Simulation summary

| formula | system | method | remark | shortest pseudocubic lattice parameter [angstrom] | middle pseudocubic lattice parameter [angstrom] | largest pseudocubic lattice parameter [angstrom] |
|---|---|---|---|---|---|---|
| Ba-doped tetragonal (P42/nmc) ZrO2 with Ba on 3.12% of cation sites and compensating vacancies on 1.56% of O sites | clamped to the polar phase's (001) plane at -2% biaxial strain, in its own lowest orientation, one quasi-random Zr31BaO63 cell | DFT-PBEsol | not checked against measurements | 4.951 | 5.170 | 5.222 |
| tetragonal P42/nmc ZrO2 with Ce substituting 12.5% of the cations | clamped to the polar phase's (001) plane at +2% biaxial strain, in its own lowest orientation, one quasi-random Zr28Ce4O64 cell | DFT (r2SCAN) | not checked against measurements; the tetragonal cell is distorted, and is tetragonal only on average | 5.190 | 5.226 | 5.429 |
| monoclinic Hf0.75Zr0.25O2 (P21/c) with uncompensated O vacancies on 4.69% of O sites | stress-free, one quasi-random Hf24Zr8O61 cell | DFT (LDA) | not checked against measurements | 5.047 | 5.157 | 5.187 |
| Si-doped m-ZrO2 (space group P21/c), 6.25 cat.% Si, with uncompensated O vacancies at 3.12% of O sites | stress-free, one quasi-random Zr30Si2O62 cell | DFT (LDA) | not checked against measurements | 5.112 | 5.113 | 5.288 |
| polar orthorhombic (Pca21) ZrO2 with Ge on 6.25% of the cation sites | clamped to the polar phase's (001) plane at -1% biaxial strain, in its own lowest orientation, one quasi-random Zr30Ge2O64 cell | DFT (LDA) | not checked against measurements | 4.948 | 5.054 | 5.176 |
| polar orthorhombic (Pca21) ZrO2 with Ce on 6.25% of the cation sites | clamped to the polar phase's (001) plane at 0% biaxial strain, in its own lowest orientation, one quasi-random Zr30Ce2O64 cell | DFT (LDA) | not checked against measurements | 5.043 | 5.059 | 5.229 |
| Ge-doped m-Hf0.5Zr0.5O2 (space group P21/c), 6.25 cat.% Ge, with uncompensated O vacancies at 1.56% of O sites | stress-free, one quasi-random Hf15Zr15Ge2O63 cell | DFT (r2SCAN) | not checked against measurements | 5.123 | 5.186 | 5.327 |
| antipolar orthorhombic Pbca Hf0.5Zr0.5O2 with an indium cation fraction of 18.8% and a compensating oxygen-vacancy concentration of 4.69% of O sites | stress-free, one quasi-random Hf13Zr13In6O61 cell | DFT (r2SCAN) | not checked against measurements | 5.067 | 5.114 | 5.221 |
| P21/c monoclinic phase of Hf0.75Zr0.25O2 with Sc dopants at 6.25% of cation sites and charge-neutralizing O vacancies at 1.56% of sites | stress-free, one quasi-random Hf23Zr7Sc2O63 cell | r2SCAN+rVV10 | not checked against measurements | 5.108 | 5.184 | 5.271 |
| monoclinic (P21/c) HfO2 with Sr on 3.12% of the cation sites and compensating vacancies on 1.56% of the O sites | clamped to the polar phase's (001) plane at +1% biaxial strain, in its own lowest orientation, one quasi-random Hf31SrO63 cell | r2SCAN+rVV10 | not checked against measurements | 5.073 | 5.221 | 5.296 |
| monoclinic (P21/c) Hf0.5Zr0.5O2 with Ba on 3.12% of the cation sites and compensating vacancies on 1.56% of the O sites | clamped to the polar phase's (001) plane at -2% biaxial strain, in its own lowest orientation, one quasi-random Zr16Hf15BaO63 cell | DFT-PBEsol | not checked against measurements | 4.936 | 5.157 | 5.364 |
| antipolar orthorhombic Pbca Hf0.5Zr0.5O2 with a calcium cation fraction of 9.38% and a compensating oxygen-vacancy concentration of 4.69% of O sites | stress-free, one quasi-random Zr15Hf14Ca3O61 cell | DFT (r2SCAN) | not checked against measurements | 5.082 | 5.142 | 5.214 |
| HfO2 in the polar orthorhombic Pca2_1 phase | clamped to the polar phase's (111) plane at 0% biaxial strain, in its own lowest orientation | r2SCAN+rVV10 | not checked against measurements | 5.018 | 5.043 | 5.231 |
| monoclinic (P21/c) ZrO2 with Si on 6.25% of the cation sites | clamped to the polar phase's (111) plane at +1% biaxial strain, in its own lowest orientation, one quasi-random Zr30Si2O64 cell | DFT-PBEsol | not checked against measurements; the monoclinic phase is strongly distorted | 5.060 | 5.222 | 5.437 |
| Hf0.5Zr0.5O2:Mg (Pca2₁, 3.12% cation-site substitution, 1.56% of O sites vacant for charge balance) | clamped to the polar phase's (111) plane at -1% biaxial strain, in its own lowest orientation, one quasi-random Zr16Hf15MgO63 cell | DFT (r2SCAN) | not checked against measurements | 5.040 | 5.071 | 5.235 |
| monoclinic (P21/c) HfO2 with Pb on 6.25% of the cation sites and compensating vacancies on 3.12% of the O sites | stress-free, one quasi-random Hf30Pb2O62 cell | hybrid DFT (HSE06) | not checked against measurements | 5.131 | 5.175 | 5.332 |
| Pb-doped tetragonal (P42/nmc) Hf0.5Zr0.5O2 with Pb on 3.12% of cation sites and compensating vacancies on 1.56% of O sites | stress-free, one quasi-random Zr16Hf15PbO63 cell | DFT (r2SCAN) | not checked against measurements; the tetragonal cell has distorted in this method | 5.097 | 5.108 | 5.227 |
| (Ga, Ta):ZrO2, antipolar orthorhombic Pbca, Ga/(all cations) = 12.5%, Ta/(all cations) = 12.5% | stress-free, one quasi-random Zr24Ga4Ta4O64 cell | DFT (r2SCAN) | not checked against measurements | 4.992 | 5.057 | 5.211 |
| Ga-doped tetragonal (P42/nmc) ZrO2 with Ga on 6.25% of cation sites and compensating vacancies on 1.56% of O sites | clamped to the polar phase's (001) plane at -3% biaxial strain, in its own lowest orientation, one quasi-random Zr30Ga2O63 cell | DFT (r2SCAN) | not checked against measurements | 4.910 | 5.122 | 5.268 |
| ZrO2 in the tetragonal P42/nmc structure with Y replacing 6.25% of the cations and F replacing 3.12% of the anions | stress-free, one quasi-random Zr30Y2O62F2 cell | DFT (LDA) | not checked against measurements | 5.049 | 5.052 | 5.124 |
| ZrO2 in the tetragonal P42/nmc structure with Nb replacing 12.5% of the cations and N replacing 6.25% of the anions | stress-free, one quasi-random Zr28Nb4O60N4 cell | hybrid DFT (HSE06) | not checked against measurements; the tetragonal cell is distorted, and is tetragonal only on average | 5.071 | 5.078 | 5.222 |
| monoclinic (P21/c) Hf0.5Zr0.5O2 with Mn on 6.25% of the cation sites and compensating vacancies on 3.12% of the O sites | stress-free, one quasi-random Hf15Zr15Mn2O62 cell | DFT-PBEsol | not checked against measurements | 5.121 | 5.183 | 5.286 |
| tetragonal Hf0.5Zr0.5O2 in P42/nmc with La at 12.5% and Si at 6.25% of the cation sites and O vacancies at 3.12% of the O sites for charge neutrality | stress-free, one quasi-random Hf13Zr13La4Si2O62 cell | r2SCAN+rVV10 | not checked against measurements; the tetragonal cell is distorted, and is tetragonal only on average | 5.136 | 5.187 | 5.190 |
| tetragonal Hf0.5Zr0.5O2 in P42/nmc with Gd at 6.25% and Ga at 6.25% of the cation sites and O vacancies at 3.12% of the O sites for charge neutrality | stress-free, one quasi-random Hf14Zr14Gd2Ga2O62 cell | r2SCAN+rVV10 | not checked against measurements | 5.079 | 5.117 | 5.120 |